Calculated properties

Crystal, Space group, Case, Functional, Remark, Result
amorphous HfO2 between TaN(001) electrodes with 4.8 more O per nm², -, "Ta atom (bonded to 1 O at 2.08 Å, 5 N at 2.23 to 2.39 Å and 1 Ta at 2.75 Å; 2.9 Å from the defect's centre; in the electrode's outer plane) at H on O's site (1.9 Å into the amorphous HfO2 from the electrode's outer plane) in a stack", LAK ΔSCF on r²SCAN geometries, "atoms' shifts narrowly missed their lab check; one small model of the interface; the stack has a lower, rebuilt form; includes a wider rearrangement of the stack; atoms move off their sites", "EB^F(Ta 4f, solid) − EB^V(Ta 4f, TaF5 gas) -11.89 eV; Ta 4f CLS vs. the average BE in the defect-free electrode interior -0.11 eV"
amorphous phase of In-Ga-Zn-O with 3:2:1 cation stoichiometry, -, "O atom (bonded to 2 In, 1 Ga and 1 Zn; 3.53 Å from the defect) at interstitial H (charge +1; as a hydroxyl; nearest metals Ga at 2.4 Å, In at 2.6 Å, Ga at 2.7 Å, Ga at 2.7 Å and In at 3.2 Å)", r²SCAN, "not checked against measurements; a learned potential made the glass; without the cell's charged background, about 0.2 eV higher per unit of positive charge; with the core hole its sign may differ", "O 1s BE shift (initial state only) vs. mean O BE of the defect-free film 0.29 eV; initial-state contribution to the O 1s binding energy shift, referenced to the same atom with no defect present 0.17 eV"
wurtzite AlN, -, "point defect Pd_Al, 0 charge state, S = 3/2, near-C3v symmetry", DD-PBE0 on HSE06 geometries, -, total spin-up minus spin-down population of the Al atoms 0.11 electrons; total spin-up minus spin-down population of the N atoms 1.47 electrons; total spin-up minus spin-down population of the Pd atoms 1.42 electrons
gaseous BuPO3H2, -, name: butylphosphonic acid, G0W0@ωB97X-D3(BJ)//ωB97X-D3(BJ), not checked against measurements, "binding energy of occupied level 17, counted from the highest, with levels of like energy grouped 20.4 eV; binding energy of occupied level 18, counted from the highest, with levels of like energy grouped 21.9 eV; binding energy of occupied level 19, counted from the highest, with levels of like energy grouped 24.1 eV; binding energy of occupied level 20, counted from the highest, with levels of like energy grouped 25.7 eV; binding energy of occupied level 21, counted from the highest, with levels of like energy grouped 29.9 eV; binding energy of occupied level 22, counted from the highest, with levels of like energy grouped 32.4 eV"
Si4O5N2/Si(001) stack, -, N atom (bonded to 3 Si at 1.70 to 1.74 Å; 2.4 Å from the defect's centre; 2.1 Å into the amorphous Si4O5N2 from the interface) at a Si dangling bond (backed by two N and one O) with added Cl (charge 0; 2.3 Å into the amorphous Si4O5N2 from the interface) in a stack, PBEsol ΔSCF on HSE06 geometries, atoms' shifts narrowly missed their lab check; one small model of the interface, "ΔEB(N 1s) relative to the same atom in the defect-free system 0.15 eV; initial-state component of the N 1s CLS vs. the same atom in the defect-free cell 0.18 eV; N 1s ΔBE, final-state part (with defect minus without, same atom) -0.03 eV"
clean Mo(110) surface, -, "band of the symmetric C-H stretch of CH3 bonded to O (one mode per cell) at the reacting site before the step OMe* → O* + CH3* (earlier: OMe is adsorbed alone), simulation cell of 1.1 nm²", rev-vdW-DF2, not checked against measurements, IR intensity per cell with the field normal to the surface 18 km/mol
amorphous Ga2O3, -, "Ga atom (bonded to 5 O; 3.92 Å from the defect) at interstitial H (charge -1; as a hydroxyl; nearest metals Ga at 2.4 Å, Ga at 2.5 Å, Ga at 2.7 Å, Ga at 2.9 Å and Ga at 3.2 Å)", HSE06 on r²SCAN geometries, such values missed their lab check; a learned potential made the glass; metals trap two of the electrons; includes a lasting rearrangement of the glass, ⁷¹Ga quadrupolar coupling constant C_Q 10.1 MHz
bare Ru(0001), -, "ordered monolayer of the phosphonic acid C18H39O3P (R-PO(OH)2 → RPO3* + H2, R = octadecyl), 4.54 molecules per nm², 2 per cell", rev-vdW-DF2, -, n(gauche) for the tail bonds 0 per cell; number of adsorbate–surface bonds averaged over the molecules 3 per molecule; average distance from the adsorbate's O to the surface Ru atoms it is bonded to 2.04 Å
antipolar orthorhombic (Pbca) HfO2 with Be on 3.12% of the cation sites and compensating vacancies on 1.56% of the O sites, -, "clamped to the polar phase's (111) plane at 0% biaxial strain, in its own lowest orientation, one quasi-random Hf31BeO63 cell", r²SCAN, not checked against measurements, relative energy with respect to the ferroelectric Pca2_1 film -6.9 meV per formula unit
bare Ta(110) surface, -, "ordered monolayer of the alcohol C12H26O (R-OH → RO* + ½ H2, R = dodecyl), surface density 5.21 molecules per nm², 2 in each cell", r²SCAN+rVV10 on rev-vdW-DF2 geometries, not checked against measurements, SAM formation energy per molecule vs the unfunctionalized surface and gas-phase precursor (negative if exothermic) -3.24 eV; work function of the bare surface 5.00 eV
ScAl7N8, Cm, "Sr on Sc's site, an ordered alloy", r²SCAN with HSE06 band edges + a polaron self-interaction correction, the host's gap may be too narrow; this method missed its lab check, transition level ε(0/−1) measured from the VBM 1.98 eV; transition level ε(0/−1) measured down from the CBM 3.37 eV
α-quartz GeO2, -, "F_O-Y_Ge associate, charge -1, spin 1/2, about C1 symmetry, nucleus: O with 2 Ge at 1.74 to 1.77 Å, 3.41 Å from the atom with the most spin", PBEsol on HSE06 geometries, this charge is never the stable one, a_iso(¹⁷O) -16.4 MHz; anisotropic part b of the ¹⁷O hyperfine interaction (A∥ = a_iso + 2b) -0.65 MHz; ¹⁷O CQ -7.07 MHz; site spin magnetisation (Voronoi-cell integration) 0.016 electrons
amorphous Al2O3 between Mo(110) electrodes with 6.2 more O per nm², -, "Mo atom (bonded to 1 O at 2.13 Å, 1 B at 2.17 Å and 8 Mo at 2.46 to 3.01 Å; bonded to the added B; 0.3 Å into the electrode from the electrode's outer plane) at interstitial B (1.2 Å outside the electrode's outer plane) in a stack", r²SCAN, "one small model of the interface; the stack has a lower, rebuilt form; includes a wider rearrangement of the stack; atoms move off their sites", ground-state Bader charge of Mo 0.30 e
"bare germanium (001) wafer surface, 2×1 reconstructed", -, "reaction PH2C(CH3)3(g) → PHC(CH3)3* + H* (dissociative adsorption) at the two atoms of one dimer (bare Ge and bare Ge), surface supercell of 2.56 nm²", r²SCAN+rVV10, -, "ΔZPE‡ (transition state minus adsorbed state) -0.11 eV; ZPE correction to the transition state energy, referenced to the separated reactants -0.07 eV; zero-point correction to E_ads before reaction 0.04 eV; zero-point vibrational contribution to the energy of reaction, with the separated reactants as the zero of energy and the product as the final state -0.01 eV"
am-SiO2 with a surface F concentration of 4.1 at./nm², -, "C atom (bonded to 2 H and 2 C; one of 2 alike) of intact adsorbed BuNH2, coverage = 0.69/nm2", r²SCAN+rVV10, "one small patch, and a learned potential made the glass; the surface is metastable, as it has a lower form", minimum bond distance r_min(C–H) 1.09 Å; longest C–H bond 1.10 Å; length of the C–C bond 1.52 Å; vertical offset Δz from the highest non-H atom of the pre-adsorption surface 1.5 Å
reaction SiCl* + H* → HCl* + Si* on Si-terminated tetragonal WSi2(112) precovered with 14.5 O per nm², -, A = 1.24 nm², RPBE//rev-vdW-DF2, "the surface itself rearranges; the layer rearranges into a higher form than its reference, and a lower one may exist; the layer rearranges into a lower form than its reference; the layer has a lower arrangement that the search missed; the barrier may be too high, as the path starts above the reactants' lowest state; may include a further rebuilding of the surface", E_act vs. separately adsorbed reactants 2.57 eV
shorted capacitor of wurtzite Al0.67Sc0.33N (0001) on Pt(111) and under Ti(0001), -, "8 cation planes thick, ordered alloy with zigzag chains of the rarer cation, fcc Pt and hcp Ti strained to fit the film, single domain, polarized toward the top interface", r²SCAN+rVV10, not checked against measurements; an electrode reconstructed; an interface reacted, zero-field OOP polarization of the mid-film geometry (layered-hexagonal ref.) 100.2 μC cm⁻²; electric displacement field (D) at the film midplane 98.4 μC cm⁻²; relative change in out-of-plane lattice spacing from bulk to film center at the same in-plane lattice -0.8 %
single Pd atom adsorbed on Os(0001), -, -, r²SCAN+rVV10, -, "distance to the closest Os atom at the transition state for the easiest surface hop 2.53 Å; adatom z coordinate at the saddle point of the easiest hop, with the clean surface's topmost atom at z = 0 2.10 Å; atoms-in-molecules (AIM) charge at the saddle point of the minimum-barrier hop -0.08 e; abs(ms) of the adatom from Hirshfeld partitioning, saddle point of the lowest-barrier hop 0.00 μ_B"
fully strained Al0.25Ga0.75N on (0001) GaN, -, Ga atom (bonded to 1 H at 1.83 Å and 4 N at 1.97 to 2.02 Å; bonded to the added H; 3.5 Å into the GaN from the interface at the Ga face (0001) of GaN) at interstitial H (charge -1; 2.9 Å into the GaN from the interface at the Ga face (0001) of GaN) in a stack, PBEsol ΔSCF on HSE06 geometries, atoms' shifts narrowly missed their lab check; one small model of the interface; the alloy is an ordered stand-in, "Ga 2p XPS chemical shift relative to the average binding energy inside defect-free GaN -0.65 eV; Ga 2p initial-state shift with respect to the average binding energy in the interior of the GaN without the defect -0.63 eV; ΔEB(Ga 2p), final-state component, referred to the average line inside the GaN in the defect-free structure -0.02 eV"
vanadium-doped 2H-MoTe2 (P63/mmc) at a doping level of 2.6×10²⁰ atoms/cm³ (2% Mo-site substitution), -, "layered bulk, neutral dopants in a periodic supercell, undoped r2SCAN+rVV10 lattice parameters, without SOC", r²SCAN on r²SCAN+rVV10 geometries, "the same calculation in HSE06 missed its lab check; the mass is rough, as the band is strongly mixed; the sampled k-points may miss some valleys", optical effective mass of the valence-band holes 1.46 m_e; Drude plasma frequency 0.495 eV
hexagonal La2O3, -, "N_O-N_O associate, charge +4, at a 4-fold site of O, Ci but nearly C2h symmetry, atom: the other of the defect's two N, with 1 N and 4 La as neighbours", r²SCAN, -, "on-site IFC along the stiffest principal axis (rest of the lattice fixed) 130.8 eV/Å²; on-site IFC (intermediate axis, other atoms fixed) 6.71 eV/Å²; self-force constant along the softest principal axis with the rest of the lattice frozen 1.05 eV/Å²"
a regular Si-N bond near the interface of Si3N4 on the polar faces of Al0.25Ga0.75N, -, "1.1 Å into the amorphous Si3N4 from interface 2, the N face, (000-1), of Al0.25Ga0.75N against Si3N4, total charge 0, reaction: Si-N + HF → Si-F + H-N", HISS + transition-state theory with a kT/h prefactor, one path at one site in one model; the bonds that change differ from those named; may include a change elsewhere in the stack; not checked against measurements, "log10 kf (kf in s⁻¹, ZPE-corrected) at 125 °C -25.8; log10 kf (kf in s⁻¹, ZPE-corrected) at 400 °C -9.7; log10 kr (s⁻¹, ZPE-corrected, T = 125 °C) -35.1; log10 kr (s⁻¹, ZPE-corrected, T = 400 °C) -15.3"
reaction Ni(Me-amd)2(g) + 7 CH3CH2OH(g) → Ni(s) + 7 CH2CHOH(g) + 2 N2(g) + 8 CH4(g), -, "Me-amd: N,N'-dimethylacetamidinate", RPBE//rev-vdW-DF2, "this method missed its lab check, putting depositions too far uphill", reaction energy without zero-point or thermal corrections -0.27 eV; Gibbs free energy change at 200 °C for gaseous reactants and products each at 1 bar -7.24 eV; Gibbs free energy change at 300 °C for gaseous reactants and products each at 1 bar -8.49 eV; Gibbs free energy change at 400 °C for gaseous reactants and products each at 1 bar -9.73 eV
clean (110)-oriented NiAl surface, -, "surface Ni atom (bonded to 6 Al and 4 Ni, and to Cl and W of the adsorbate; level with the adsorbate-free surface's top heavy atom) beside intact adsorbed WCl6, coverage = 1.08/nm2", r²SCAN+rVV10, "partly dissociated, with a bond stretched by over 18%; may be in another magnetic state; at best metastable, as a reacted form is lower", minimum bond distance r_min(Ni–Al) 2.48 Å; longest Ni–Al bond 2.56 Å; shortest Ni–Ni bond length 2.78 Å; longest Ni-Ni bond distance 2.87 Å; bond length between surface Ni and adsorbate Cl 2.27 Å; bond length between surface Ni and adsorbate W 3.07 Å